ScHfCo4 (space group F-43m)
functional: WC
heat of formation: -0.40 eV/atom

MgZrO3 (space group R3c)
functional: MS-B86bl
heat of formation: -3.05 eV/atom

Ta3TiMo2 (space group P4/mmm)
functional: DFT-r2SCAN
heat of formation: -0.11 eV/atom

HfTiSi (space group Fmmm)
functional: DFT-PBEsol
heat of formation: -0.73 eV/atom

Mo7Rh (space group P4/mmm)
functional: mBEEF
remark: doubtful: it includes the strain energy of another functional's geometry
heat of formation: 0.07 eV/atom

Sn2Cd3Se2Te3 (space group R3m)
functional: DFT-PBEsol
heat of formation: -0.35 eV/atom

Ga2TeSe (space group R3m)
functional: r2SCAN+D3(BJ)
heat of formation: -0.52 eV/atom

Y2Co3Al (space group R-3m)
functional: TPSS
remark: doubtful: it includes the strain energy of another functional's geometry
heat of formation: -0.26 eV/atom